Calculated properties

Compound	Functional	Remark	Rate per path of hopping in the easiest direction (25 °C) [s⁻¹]	Rate per path of hopping in the easiest direction (100 °C) [s⁻¹]	Rate per path of hopping in the easiest direction (250 °C) [s⁻¹]	Rate per path of hopping in the easiest direction (400 °C) [s⁻¹]
adsorbed W monomer on Ru(0001) stretched biaxially by 3%	transition-state theory on RPBE with r²SCAN+rVV10's prefactor	not checked against measurements	690	57000	8.6e+06	1.4e+08
a single Ru adatom on Cu(111) under 1.5% of biaxial compression	transition-state theory on RPBE with r²SCAN+rVV10's prefactor	not checked against measurements; only a scale, as the barrier is under 3 kT	8e+11	9.4e+11	1.1e+12	1.3e+12
a single Ir adatom on W(110) under 1.5% of biaxial compression	transition-state theory on RPBE with r²SCAN+rVV10's prefactor	not checked against measurements	0.0037	3.0	6400	440000
single Mo adatom on Au-substituted Ta(110) (Au in 1/4 of the top layer)	transition-state theory on PBEsol with r²SCAN+rVV10's prefactor	not checked against measurements; the added element's arrangement is assumed	1.2e-09	2.9e-05	2.7	1500
a single Cu adatom on two layers of pseudomorphic Pd on Mo(110)	transition-state theory on RPBE with r²SCAN+rVV10's prefactor	not checked against measurements; the adatom is partly embedded, or the surface buckles under it; probably depends on the cell's size; the added element's arrangement is assumed	330000	8.6e+06	3.5e+08	2.8e+09
P_1 on Ir(111)	transition-state theory on PBEsol with r²SCAN+rVV10's prefactor	the same calculation in r2SCAN+rVV10 missed its lab check on barriers	12000	670000	6.5e+07	8.3e+08